Calculated properties

O6PbSrZr2 (No. 123) by r2SCAN (remark: doubtful: it includes the strain energy of another functional's geometry) -> heat of formation -3.16 eV per atom
CdSe5Zn4 (No. 119) by PET-OMat-S (machine-learned potential) -> heat of formation -0.69 eV per atom
Sb2Sn2O7 (Fd-3m) by PBEsol -> heat of formation -1.43 eV per atom
Fe4TiY (No. 216) by PBEsol (remark: doubtful) -> heat of formation -0.17 eV per atom
BAs (P63/mmc) by PBE -> heat of formation 0.98 eV per atom
nickel cobaltite (No. 227) by PBEsol -> heat of formation -1.07 eV per atom
CdO2Zn (No. 156) by PBEsol (remark: doubtful: it includes the strain energy of another functional's geometry) -> heat of formation -1.17 eV per atom
O6PbSnSr2 (No. 123) by SevenNet-0 (machine-learned potential) -> heat of formation -1.92 eV per atom
CaO6SrTi2 (No. 25) by PBEsol -> heat of formation -3.25 eV per atom
Bi2I2NbSb (No. 187) by PET-MAD-S 1.6 (machine-learned potential) (remark: doubtful: it includes the strain energy of another functional's geometry) -> heat of formation 0.17 eV per atom
C5Nb4W (No. 166) by MACE-MPA-0 (machine-learned potential) -> heat of formation -0.40 eV per atom
MoNNb (No. 156) by PBEsol -> heat of formation -0.61 eV per atom
L21 Co2SiV by LDA (remark: doubtful: it includes the strain energy of another functional's geometry) -> heat of formation -0.46 eV per atom
alpha-germanium monosulfide by rev-vdW-DF2 -> heat of formation -0.39 eV per atom [measured: formation enthalpy -69 kJ/mol (orthorhombic)]
NiRuSi2 (No. 26) by PBEsol -> heat of formation -0.64 eV per atom
N2TiW (No. 156) by LDA (remark: doubtful: it includes the strain energy of another functional's geometry) -> heat of formation -1.29 eV per atom
Si4VW (No. 65) by PET-OMAD-S (machine-learned potential) -> heat of formation -0.50 eV per atom
C5GeSn6 (No. 156) by rev-vdW-DF2 -> heat of formation 0.76 eV per atom
Co3Fe4Mn (No. 229) by PBEsol -> heat of formation 0.03 eV per atom
BiGeSbTe4 (No. 12) by LDA (remark: doubtful: it includes the strain energy of another functional's geometry) -> heat of formation 0.00 eV per atom
CaTeO4 (P6222) by MACE-MPA-0 (machine-learned potential) -> heat of formation -1.83 eV per atom
CoEuFe12 (No. 226) by PBE+U -> heat of formation 0.10 eV per atom
Al4SSe2Te (No. 156) by PBEsol+D3(BJ) -> heat of formation -0.54 eV per atom
GeSnO3 (Pm-3m) by PBEsol -> heat of formation -1.07 eV per atom
C2HfSi (No. 186) by WC -> heat of formation -0.03 eV per atom
Pb2SSe (No. 123) by PBEsol -> heat of formation -0.53 eV per atom
Ni2PdSn (No. 216) by MACE-MPA-0 (machine-learned potential) -> heat of formation -0.19 eV per atom
AlGa2N3 (No. 9) by PBEsol (remark: doubtful: it includes the strain energy of another functional's geometry) -> heat of formation -0.82 eV per atom
nickel antimonide (No. 216) by PBE -> heat of formation 0.18 eV per atom [measured: NiSb (hexagonal, P63/mmc): formation enthalpy -66 kJ/mol, or -0.342 eV/atom (298 K)]
IrLi2O6W (No. 148) by LDA (remark: doubtful: it includes the strain energy of another functional's geometry) -> heat of formation -2.16 eV per atom
PtCo7Ge7Si (Cm) by MACE-MPA-0 (machine-learned potential) -> heat of formation -0.30 eV per atom
L12 Ni3Pt (Pm-3m) by r2SCAN -> heat of formation -0.09 eV per atom